Calculated properties

Q: What does rev-vdW-DF2 give for the elementary step SiHCl3* → SiHCl2* + Cl* on Si-terminated MoSi2(112) (tetragonal phase) at an initial Cl* coverage of 8.1 nm⁻² (surface cell area 1.24 nm²) (remark: this method missed its lab check on clean surfaces' barriers; the layer has a lower arrangement that the search missed; the surface itself rearranges; the layer rearranges into a higher form than its reference, and a lower one may exist; may include a further rebuilding of the surface)?
A: The transition-state energy referenced to the vapor-phase reactant is 2.33 eV.

Task: estimate the LAK on r²SCAN geometries result for an H atom (neighbours Ga at 1.55 Å (which has 4 O), Ga at 1.94 Å (3 O); nearest O at 2.44 and 2.46 Å) at an O vacancy holding one H (charge -1; as H on metal; the missing O was bonded to 3 Ga; nearest metals Ga at 1.7 Å, Ga at 1.8 Å, Ga at 2.2 Å, Zn at 2.9 Å and Ga at 3.1 Å) in amorphous Ga-Zn oxide (Ga:Zn = 2:1) (remark: such values missed their lab check, which had only other elements; a learned potential made the glass; metals trap two of the electrons).
Answer: ²H quadrupole coupling constant C_Q 0.090 MHz and EFG asymmetry parameter η 0.06

Q: What does DFT-r2SCAN give for an O atom (bonded to 3 In and 1 Ga; to 2 In and 1 Ga without the defect; 2.93 Å from the defect) at an O vacancy with one H 2.6 Å away (charge -1; as H on metal; the missing O was bonded to 3 In and 1 Ga; the metals nearest to the vacant site are In at 1.7 Å, Ga at 2.2 Å, In at 2.2 Å, Ga at 2.5 Å and Ga at 3.5 Å) in amorphous In-Ga oxide (In:Ga = 2:1) (remark: such values missed their lab check; a learned potential made the glass; metals trap two of the electrons, and in HSE06 such forms are almost never as stable as charge +1)?
A: The oxygen-17 quadrupolar coupling C_Q is 3.97 MHz and the EFG asymmetry parameter η is 0.11.

Task: estimate the DD-r²SCAN result for the H_i–Ti_Hf pair in hafnia (HfO2) in Pca21 (most stable geometry for each charge state) (remark: the supercell may bias an open shell's anisotropy; not checked against measurements).
Answer: ∂E^f/∂ε_biax, (001) plane, tensile ε > 0, q = -2, E_F = VBM -12 meV/% and dE_f/dε (uniaxial stress ∥ [100], tensile ε > 0, q = -2, E_F = E_VBM) 60 meV/%